According to a mean-field microkinetic model on r²SCAN+rVV10//rev-vdW-DF2 (worse than guessing on published processes), an ABC thermal ALD process for Ir on Ir(100) (A = Ir(C2H4)2(acac), B = O3, C = H2) (doses: 10 Pa for 2 s then 100 Pa for 10 s then 100 Pa for 10 s, with 5 s purges, acac: acetylacetonate) (remark: this model missed its lab check; the precursor already loosens a ligand as it lands; the model has no sink for the precursor's carbon, so any that stays limits growth; self-limited growth; the cycles swing, perhaps falsely, and their mean is taken) has a net Ir loading per cycle at T = 100 °C of 0.41 atoms/nm².